r2SCAN+rVV10 predicts that a free-standing (-111) film of 6 cation layers cut from monoclinic (P21/c) HfO2 (2×1 cell, bare, doped with 1 Si for Hf per 87 Å² cell, dopants in the outermost cation layer) (remark: not checked against measurements) has a Si incorporation energy with uptake of α-cristobalite SiO2 and release of monoclinic HfO2 of 1.020 eV per Si and a change in vacuum-level offset upon doping (face nearer the dopants minus far face) of 0.44 eV.